Calculated properties

When hexagonal ReSTe (space group No. 186) is calculated with PBE+D3(BJ), the crystal density is 9.652 g/cm^3, the average nearest-neighbor distance ⟨d$_{NN}$⟩ is 2.500 angstrom, the a-axis length is 3.236 angstrom, the cell length c is 13.12 angstrom and the ⟨d⟩ from the Re site to its 6 NNs is 2.571 angstrom. When AgCuPdBi (space group F-43m) is calculated with r2SCAN meta-GGA, the crystal density is 11.22 g/cm^3, the average nearest-neighbor distance ⟨d$_{NN}$⟩ is 2.860 angstrom, the a-axis length is 6.605 angstrom and the ⟨d⟩ from the Bi site to its 8 NNs is 2.860 angstrom. When cubic AsGa$_2$Sb (space group No. 216) is calculated with DFT (PBEsol), the crystal density is 5.450 g/cm^3, the average nearest-neighbor distance ⟨d$_{NN}$⟩ is 2.513 angstrom, the a-axis length is 11.79 angstrom and the ⟨d⟩ from the Sb site to its 4 NNs is 2.604 angstrom. We ran DFT-LDA on Ti2TaNi6Pt3 (space group Pmm2) and found that its crystal density is 13.50 g/cm^3, its average nearest-neighbor distance ⟨d$_{NN}$⟩ is 2.549 angstrom, its a-axis length is 3.715 angstrom, its b-axis lattice constant is 3.724 angstrom, its cell length c is 10.80 angstrom and its ⟨d⟩ from the Ni site to its 12 NNs is 2.584 angstrom. We ran PBE+D3(BJ) on tetragonal AuBr$_2$F$_2$Sb (space group No. 99) and found that its crystal density is 6.669 g/cm^3, its average nearest-neighbor distance ⟨d$_{NN}$⟩ is 2.512 angstrom, its a-axis length is 3.809 angstrom, its cell length c is 8.864 angstrom and its ⟨d⟩ from the Au site to its 5 NNs is 2.794 angstrom. When BNO4 (space group I-4) is calculated with DFT (PBEsol), the crystal density is 3.050 g/cm^3, the average nearest-neighbor distance ⟨d$_{NN}$⟩ is 1.396 angstrom, the a-axis length is 4.013 angstrom, the cell length c is 6.005 angstrom and the ⟨d⟩ from the B site to its 4 NNs is 1.478 angstrom. When monoclinic BaBi$_4$Mg$_4$Yb (space group No. 12) is calculated with DFT (PBEsol), the crystal density is 6.604 g/cm^3, the average nearest-neighbor distance ⟨d$_{NN}$⟩ is 3.001 angstrom, the a-axis length is 17.78 angstrom, the b-axis lattice constant is 4.802 angstrom, the cell length c is 8.278 angstrom and the lattice parameter β (conventional cell) is 117.7 degrees. When TaNbMo2P4 (space group Pmm2) is calculated with r2SCAN meta-GGA, the crystal density is 8.083 g/cm^3, the average nearest-neighbor distance ⟨d$_{NN}$⟩ is 2.486 angstrom, the a-axis length is 3.243 angstrom, the b-axis lattice constant is 3.279 angstrom, the cell length c is 11.39 angstrom and the ⟨d⟩ from the Nb site to its 6 NNs is 2.513 angstrom. When SnSiO4 (space group P-3m1) is calculated with DFT (PBE), the crystal density is 2.611 g/cm^3, the average nearest-neighbor distance ⟨d$_{NN}$⟩ is 1.742 angstrom, the a-axis length is 5.582 angstrom, the cell length c is 9.937 angstrom and the ⟨d⟩ from the Sn site to its 4 NNs is 1.889 angstrom. When hexagonal Cl$_2$P$_2$TaY (space group No. 187) is calculated with r2SCAN+D3(BJ), the crystal density is 5.402 g/cm^3, the average nearest-neighbor distance ⟨d$_{NN}$⟩ is 2.674 angstrom, the a-axis length is 3.225 angstrom, the cell length c is 13.74 angstrom and the ⟨d⟩ from the Y site to its 6 NNs is 2.804 angstrom. We ran DFT (PBE) on ZnCdSe2 (space group P3m1) and found that its crystal density is 5.230 g/cm^3, its average nearest-neighbor distance ⟨d$_{NN}$⟩ is 2.538 angstrom, its a-axis length is 4.207 angstrom, its cell length c is 6.954 angstrom and its ⟨d⟩ from the Zn site to its 4 NNs is 2.529 angstrom. We ran rev-vdW-DF2 on ReWS3Te (space group P3m1) and found that its crystal density is 8.280 g/cm^3, its average nearest-neighbor distance ⟨d$_{NN}$⟩ is 2.465 angstrom, its a-axis length is 3.317 angstrom, its cell length c is 12.50 angstrom and its ⟨d⟩ from the Re site to its 6 NNs is 2.403 angstrom. When Sn8S2Se3Te3 (space group Pmm2) is calculated with DFT (PBE), the crystal density is 5.691 g/cm^3, the average nearest-neighbor distance ⟨d$_{NN}$⟩ is 2.876 angstrom, the a-axis length is 4.354 angstrom, the b-axis lattice constant is 8.704 angstrom, the cell length c is 12.57 angstrom and the mean distance between the Sn site and its first-shell neighbors is 3.078 angstrom. When rhombohedral Al$_2$O$_6$Zn$_3$ (space group No. 160) is calculated with DFT (PBEsol), the crystal density is 4.970 g/cm^3, the average nearest-neighbor distance ⟨d$_{NN}$⟩ is 1.924 angstrom, the a-axis length is 3.110 angstrom, the cell length c is 41.42 angstrom and the mean distance between the Al site and its first-shell neighbors is 1.936 angstrom. We ran PBE+D3(BJ) on AlB3P4 (space group Imm2) and found that its crystal density is 2.276 g/cm^3, its average nearest-neighbor distance ⟨d$_{NN}$⟩ is 1.912 angstrom, its a-axis length is 3.342 angstrom, its b-axis lattice constant is 13.39 angstrom, its cell length c is 5.976 angstrom and its mean distance between the P site and its first-shell neighbors is 1.914 angstrom. When tetragonal O$_9$Pb$_3$Sn$_2$Zr (space group No. 123) is calculated with r2SCAN meta-GGA, the crystal density is 8.730 g/cm^3, the average nearest-neighbor distance ⟨d$_{NN}$⟩ is 2.212 angstrom, the a-axis length is 4.118 angstrom, the cell length c is 12.28 angstrom and the ⟨d⟩ from the Sn site to its 6 NNs is 2.048 angstrom.